DFT results

| compound | space group | experiment | method | result |
|---|---|---|---|---|
| argentojarosite (AgFe$_{3}$H$_{6}$O$_{14}$S$_{2}$) | - | - | r²SCAN+U | hole mass (in the ab plane) 28 m_e; hole mass (along c) 9.7 m_e |
| Ag2Se | P4/nmm | Ag2Se (P212121): hole mass = 0.54 m_e | r²SCAN+rVV10 | hole mass (in the ab plane) 0.38 m_e; hole mass (along c) 0.51 m_e |
| monoclinic C$_{4}$H$_{14}$MgN$_{2}$O$_{10}$P$_{2}$ | #4 | - | r²SCAN+rVV10 | hole mass (along b) 18 m_e; hole mass (at 2° from c) 28 m_e |
| orthorhombic F$_{2}$OTi | #20 | - | r²SCAN | hole mass (along c) 4.5 m_e; hole mass (along a) 22 m_e; hole mass (along b) 28 m_e |
| hexagonal lithium tungsten phosphide (Li$_{6}$WP$_{4}$) | #186 | - | r²SCAN | hole mass (in the ab plane) 1.6 m_e; hole mass (along c) 1.0 m_e |
| monoclinic sodium strontium thorium bromide (Na$_{2}$SrThBr$_{8}$) | #10 | - | r²SCAN+rVV10 | hole mass (at 8° from [101]) 3.6 m_e; hole mass (at 6° from [10−1]) 16 m_e |
| Fr2UCl6 | P-3m1 | - | r²SCAN+U | hole mass (in the ab plane) 18 m_e; hole mass (along c) 24 m_e |
| monoclinic C$_{14}$H$_{8}$CuN$_{8}$ | #9 | - | r²SCAN+rVV10 | hole mass (along c) 3.3 m_e; hole mass (along b) 16 m_e |
| rhombohedral AsLaO$_{3}$ | #160 | - | r²SCAN | hole mass (in the ab plane) 9.4 m_e; hole mass (along c) 9.1 m_e |
| triclinic lithium uranium molybdenum oxide (Li$_{2}$UMo$_{2}$O$_{10}$) | #2 | - | r²SCAN | hole mass (at 7° from b) 11 m_e; hole mass (at 15° from the normal to the bc plane) 14 m_e; hole mass (at 5° from the normal to the ab plane) 27 m_e |
| rhombohedral silver indium sulfide (AgInS$_{2}$) | #166 | - | r²SCAN | hole mass (in the ab plane) 0.68 m_e; hole mass (along c) 0.73 m_e |
| trigonal O$_{6}$RuTeTl | #149 | - | r²SCAN | hole mass (in the ab plane) 3.1 m_e; hole mass (along c) 1.2 m_e |